Sr2CaMg3 (space group P4/mmm) was studied in SevenNet-0 (machine-learned potential), where its bulk modulus equals 20 GPa.
Within MACE-MPA-0 (machine-learned potential), Na$_{2}$AgAuTe$_{2}$ (space group P$\bar{6}$m2) is found to have a bulk modulus of 30 GPa.